Task: estimate the phonons alone in r²SCAN, at 300 K result for ScTi4N4 [#87].
Answer: mean free path of electrons at 300 K in r2SCAN, with any correction for spin-orbit coupling 7.9 nm and phonon-limited resistivity at 300 K in r2SCAN, with any correction for spin-orbit coupling 24.14 μΩ cm

Task: estimate the phonons alone in r²SCAN, at 300 K result for LaNi2GeAs [#129].
Answer: mean free path of electrons at 300 K in r2SCAN, with any correction for spin-orbit coupling 6.4 nm and phonon-limited resistivity at 300 K 25.45 μΩ cm

Task: estimate the the Boltzmann equation for a metal (on r²SCAN's electron-phonon coupling, with PBEsol's spin-orbit correction) result for mitrofanovite Pt3Te4.
Answer: mean free path of electrons at 300 K in r2SCAN, with any correction for spin-orbit coupling 10.1 nm, phonon-limited resistivity at 300 K in r2SCAN, with any correction for spin-orbit coupling 23.39 μΩ cm, resistivity at 300 K of a square wire 8 nm wide in r2SCAN, with any correction for spin-orbit coupling 35.6 μΩ cm, Drude lifetime of the electrons at 300 K 14.8 fs, ratio of the highest to the lowest resistivity by direction in r2SCAN, with any correction for spin-orbit coupling 3.73 and phonon-limited resistivity at 300 K along the best direction in r2SCAN, with any correction for spin-orbit coupling 17.68 μΩ cm

Q: What does the Boltzmann equation for a metal (on r²SCAN's electron-phonon coupling, with PBEsol's spin-orbit correction) give for Ti2Re [#164]?
A: The mean free path of electrons at 300 K in r2SCAN, with any correction for spin-orbit coupling is 5.4 nm, the phonon-limited resistivity at 300 K is 23.77 μΩ cm, the resistivity at 300 K of a square wire 8 nm wide in r2SCAN, with any correction for spin-orbit coupling is 20.0 μΩ cm, the Drude lifetime of the electrons at 300 K in r2SCAN, with any correction for spin-orbit coupling is 11.2 fs, the ratio of the highest to the lowest resistivity by direction in r2SCAN, with any correction for spin-orbit coupling is 2.40 and the phonon-limited resistivity at 300 K along the best direction in r2SCAN, with any correction for spin-orbit coupling is 14.52 μΩ cm.

Task: estimate the phonons alone in r²SCAN, at 300 K result for Li4Pd3Cu2 [#2].
Answer: mean free path of electrons at 300 K in r2SCAN, with any correction for spin-orbit coupling 21.2 nm and phonon-limited resistivity at 300 K in r2SCAN, with any correction for spin-orbit coupling 7.71 μΩ cm

Q: What does phonons alone in r²SCAN, at 300 K give for ScNb4C4 [#87]?
A: The mean free path of electrons at 300 K in r2SCAN, with any correction for spin-orbit coupling is 14.7 nm and the phonon-limited resistivity at 300 K in r2SCAN, with any correction for spin-orbit coupling is 14.86 μΩ cm.

Q: What does phonons alone in r²SCAN, at 300 K give for TiO [P-62m]?
A: The mean free path of electrons at 300 K in r2SCAN, with any correction for spin-orbit coupling is 24.3 nm and the phonon-limited resistivity at 300 K in r2SCAN, with any correction for spin-orbit coupling is 24.83 μΩ cm.

Q: What does phonons alone in r²SCAN, at 300 K give for SrAg2 [#74]?
A: The mean free path of electrons at 300 K in r2SCAN, with any correction for spin-orbit coupling is 19.2 nm and the phonon-limited resistivity at 300 K is 10.16 μΩ cm.

Q: What does phonons alone in r²SCAN, at 300 K give for BaPd2Al [Pmmn]?
A: The mean free path of electrons at 300 K in r2SCAN, with any correction for spin-orbit coupling is 13.4 nm and the phonon-limited resistivity at 300 K is 15.54 μΩ cm.

Task: estimate the the Boltzmann equation for a metal (on r²SCAN's electron-phonon coupling, with PBEsol's spin-orbit correction) result for RbAu4In6 [#187].
Answer: mean free path of electrons at 300 K in r2SCAN, with any correction for spin-orbit coupling 9.6 nm, phonon-limited resistivity at 300 K in r2SCAN, with any correction for spin-orbit coupling 20.18 μΩ cm, resistivity at 300 K of a square wire 8 nm wide in r2SCAN, with any correction for spin-orbit coupling 24.7 μΩ cm, Drude lifetime of the electrons at 300 K in r2SCAN, with any correction for spin-orbit coupling 10.0 fs, ratio of the highest to the lowest resistivity by direction 2.06 and phonon-limited resistivity at 300 K along the best direction 13.25 μΩ cm

Q: What does the Boltzmann equation for a metal (on r²SCAN's electron-phonon coupling, with PBEsol's spin-orbit correction) give for Y2Th [#166]?
A: The mean free path of electrons at 300 K in r2SCAN, with any correction for spin-orbit coupling is 3.6 nm, the phonon-limited resistivity at 300 K in r2SCAN, with any correction for spin-orbit coupling is 42.39 μΩ cm, the resistivity at 300 K of a square wire 8 nm wide in r2SCAN, with any correction for spin-orbit coupling is 52.9 μΩ cm, the Drude lifetime of the electrons at 300 K in r2SCAN, with any correction for spin-orbit coupling is 7.9 fs, the ratio of the highest to the lowest resistivity by direction is 1.40 and the phonon-limited resistivity at 300 K along the best direction is 38.36 μΩ cm.

Task: estimate the phonons alone in r²SCAN, at 300 K result for Sc2SiSe [#63].
Answer: mean free path of electrons at 300 K in r2SCAN, with any correction for spin-orbit coupling 6.9 nm and phonon-limited resistivity at 300 K 33.39 μΩ cm

Task: estimate the the Boltzmann equation for a metal (on r²SCAN's electron-phonon coupling, with PBEsol's spin-orbit correction) result for TiTa5C4 [C2/m].
Answer: mean free path of electrons at 300 K in r2SCAN, with any correction for spin-orbit coupling 6.9 nm, phonon-limited resistivity at 300 K in r2SCAN, with any correction for spin-orbit coupling 36.20 μΩ cm, resistivity at 300 K of a square wire 8 nm wide in r2SCAN, with any correction for spin-orbit coupling 42.3 μΩ cm, Drude lifetime of the electrons at 300 K in r2SCAN, with any correction for spin-orbit coupling 14.9 fs, ratio of the highest to the lowest resistivity by direction in r2SCAN, with any correction for spin-orbit coupling 3.38 and phonon-limited resistivity at 300 K along the best direction in r2SCAN, with any correction for spin-orbit coupling 24.69 μΩ cm

Q: What does the Boltzmann equation for a metal (on r²SCAN's electron-phonon coupling, with PBEsol's spin-orbit correction) give for PaIr3 [#221]?
A: The mean free path of electrons at 300 K in r2SCAN, with any correction for spin-orbit coupling is 19.8 nm, the phonon-limited resistivity at 300 K in r2SCAN, with any correction for spin-orbit coupling is 7.27 μΩ cm, the resistivity at 300 K of a square wire 8 nm wide in r2SCAN, with any correction for spin-orbit coupling is 18.9 μΩ cm, the Drude lifetime of the electrons at 300 K is 23.2 fs, the ratio of the highest to the lowest resistivity by direction in r2SCAN, with any correction for spin-orbit coupling is 1.00 and the phonon-limited resistivity at 300 K along the best direction in r2SCAN, with any correction for spin-orbit coupling is 7.27 μΩ cm.

Task: estimate the the Boltzmann equation for a metal (on r²SCAN's electron-phonon coupling, with PBEsol's spin-orbit correction) result for Y2HfN2 [#71].
Answer: mean free path of electrons at 300 K in r2SCAN, with any correction for spin-orbit coupling 4.6 nm, phonon-limited resistivity at 300 K in r2SCAN, with any correction for spin-orbit coupling 31.39 μΩ cm, resistivity at 300 K of a square wire 8 nm wide in r2SCAN, with any correction for spin-orbit coupling 34.1 μΩ cm, Drude lifetime of the electrons at 300 K in r2SCAN, with any correction for spin-orbit coupling 8.4 fs, ratio of the highest to the lowest resistivity by direction in r2SCAN, with any correction for spin-orbit coupling 1.54 and phonon-limited resistivity at 300 K along the best direction in r2SCAN, with any correction for spin-orbit coupling 26.09 μΩ cm

Q: What does the Boltzmann equation for a metal (on r²SCAN's electron-phonon coupling, with PBEsol's spin-orbit correction) give for Ta2Cr3Si [#194]?
A: The mean free path of electrons at 300 K in r2SCAN, with any correction for spin-orbit coupling is 10.3 nm, the phonon-limited resistivity at 300 K in r2SCAN, with any correction for spin-orbit coupling is 30.24 μΩ cm, the resistivity at 300 K of a square wire 8 nm wide in r2SCAN, with any correction for spin-orbit coupling is 56.4 μΩ cm, the Drude lifetime of the electrons at 300 K in r2SCAN, with any correction for spin-orbit coupling is 26.0 fs, the ratio of the highest to the lowest resistivity by direction in r2SCAN, with any correction for spin-orbit coupling is 1.06 and the phonon-limited resistivity at 300 K along the best direction in r2SCAN, with any correction for spin-orbit coupling is 29.18 μΩ cm.

Task: estimate the phonons alone in r²SCAN, at 300 K result for SrGaGe [P63/mmc].
Answer: mean free path of electrons at 300 K in r2SCAN, with any correction for spin-orbit coupling 3.0 nm and phonon-limited resistivity at 300 K 105.36 μΩ cm

Q: What does the Boltzmann equation for a metal (on r²SCAN's electron-phonon coupling, with PBEsol's spin-orbit correction) give for Pt2InBi [#187]?
A: The mean free path of electrons at 300 K in r2SCAN, with any correction for spin-orbit coupling is 8.5 nm, the phonon-limited resistivity at 300 K in r2SCAN, with any correction for spin-orbit coupling is 16.03 μΩ cm, the resistivity at 300 K of a square wire 8 nm wide in r2SCAN, with any correction for spin-orbit coupling is 23.1 μΩ cm, the Drude lifetime of the electrons at 300 K in r2SCAN, with any correction for spin-orbit coupling is 9.1 fs, the ratio of the highest to the lowest resistivity by direction is 2.58 and the phonon-limited resistivity at 300 K along the best direction is 12.75 μΩ cm.

Q: What does phonons alone in r²SCAN, at 300 K give for RbAg3In2 [#63]?
A: The mean free path of electrons at 300 K in r2SCAN, with any correction for spin-orbit coupling is 6.6 nm and the phonon-limited resistivity at 300 K in r2SCAN, with any correction for spin-orbit coupling is 48.78 μΩ cm.

Q: What does the Boltzmann equation for a metal (on r²SCAN's electron-phonon coupling, with PBEsol's spin-orbit correction) give for LuHfN2 [#166]?
A: The mean free path of electrons at 300 K in r2SCAN, with any correction for spin-orbit coupling is 9.5 nm, the phonon-limited resistivity at 300 K is 12.19 μΩ cm, the resistivity at 300 K of a square wire 8 nm wide in r2SCAN, with any correction for spin-orbit coupling is 26.7 μΩ cm, the Drude lifetime of the electrons at 300 K in r2SCAN, with any correction for spin-orbit coupling is 9.0 fs, the ratio of the highest to the lowest resistivity by direction in r2SCAN, with any correction for spin-orbit coupling is 1.08 and the phonon-limited resistivity at 300 K along the best direction in r2SCAN, with any correction for spin-orbit coupling is 11.57 μΩ cm.

Q: What does the Boltzmann equation for a metal (on r²SCAN's electron-phonon coupling, with PBEsol's spin-orbit correction) give for Zr2PbC [P63/mmc]?
A: The mean free path of electrons at 300 K in r2SCAN, with any correction for spin-orbit coupling is 7.1 nm, the phonon-limited resistivity at 300 K is 21.66 μΩ cm, the resistivity at 300 K of a square wire 8 nm wide in r2SCAN, with any correction for spin-orbit coupling is 25.3 μΩ cm, the Drude lifetime of the electrons at 300 K in r2SCAN, with any correction for spin-orbit coupling is 10.3 fs, the ratio of the highest to the lowest resistivity by direction in r2SCAN, with any correction for spin-orbit coupling is 4.75 and the phonon-limited resistivity at 300 K along the best direction in r2SCAN, with any correction for spin-orbit coupling is 15.96 μΩ cm.

Q: What does phonons alone in r²SCAN, at 300 K give for Sc4N3 [#166]?
A: The mean free path of electrons at 300 K in r2SCAN, with any correction for spin-orbit coupling is 12.0 nm and the phonon-limited resistivity at 300 K in r2SCAN, with any correction for spin-orbit coupling is 23.16 μΩ cm.

Q: What does phonons alone in r²SCAN, at 300 K give for Cu8Be [#139]?
A: The mean free path of electrons at 300 K in r2SCAN, with any correction for spin-orbit coupling is 24.0 nm and the phonon-limited resistivity at 300 K is 3.28 μΩ cm.

Q: What does the Boltzmann equation for a metal (on r²SCAN's electron-phonon coupling, with PBEsol's spin-orbit correction) give for ZrTaN [P4/nmm]?
A: The mean free path of electrons at 300 K in r2SCAN, with any correction for spin-orbit coupling is 6.5 nm, the phonon-limited resistivity at 300 K is 22.22 μΩ cm, the resistivity at 300 K of a square wire 8 nm wide in r2SCAN, with any correction for spin-orbit coupling is 33.4 μΩ cm, the Drude lifetime of the electrons at 300 K in r2SCAN, with any correction for spin-orbit coupling is 8.5 fs, the ratio of the highest to the lowest resistivity by direction in r2SCAN, with any correction for spin-orbit coupling is 1.52 and the phonon-limited resistivity at 300 K along the best direction in r2SCAN, with any correction for spin-orbit coupling is 19.67 μΩ cm.